Simulation summary

At the r²SCAN+rVV10 level, the band of the symmetric C-H stretch of CH3 bonded to C (mixed with the antisymmetric C-H stretch of CH2 bonded to C and N; one mode per cell) at the reacting site after the step (O)2Hf(NEtMe)2* + H2O → (O)2Hf(NEtMe)(OH)* + HNEtMe (earlier: Hf(NEtMe)4 binds at O-H and loses NEtMe as HNEtMe, then the grafted group loses NEtMe as HNEtMe to another O-H) on amorphous SiO2 surface with 4.1 OH groups per nm² (1.5 nm² cell) (remark: one small patch, and a learned potential made the glass; the product may have lower forms) shows a mean length of the stretching bonds of 1.093 Å, a Cartesian force constant between the bond's two atoms (along the bond) of 29.8 eV/Å² and a share of the named motion in the band of 59 %.